DFT results

- Cu₄SnP₁₀(10-17) (space group #160): r2SCAN (remark: perhaps lowered by a distortion) surface energy 0.85 J/m2
- platinum sesquisulfide (space group #166): rev-vdW-DF2 density 9.01 g/cm³, energy above competing phases 49 meV/atom, states at Fermi level 0.24 per eV per atom
- calcium metavanadate (space group #12): r2SCAN net magnetic moment 0.00 μB/atom
- BiGaO₄ (space group #13): HSE06 volume 11.3 Å³/atom
- Rb₃Mn₂F₇ (space group #139): derived from the RPA on the spins' coupling (on r2SCAN+U's orbitals) lead of the best antiparallel order over parallel spins by the RPA 20 meV per magnetic atom
- theta-alumina: r2SCAN shear modulus 113 GPa, Young's modulus 287 GPa; vs lab value: Al2O3 (phase not stated): shear modulus 148.2 GPa, Young's modulus 380 GPa (whisker)
- TaNiB₂(210) (space group #62), ISPIN = 1: r2SCAN work function 4.69 eV
- V₂Rh₅Si(100) (space group #55): r2SCAN work function 4.28 eV
- Sc₃ZnGa₂(01-12) (space group #164): r2SCAN work function 3.84 eV
- FeAlTiO₅ (space group #36): r2SCAN+U computed band gap 2.72 eV
- Cr₃Ge (space group #223): PBEsol volume 11.6 Å³/atom
- Na₂CrF₄ (space group #14): r2SCAN+U density 3.27 g/cm³, energy above competing phases 68 meV/atom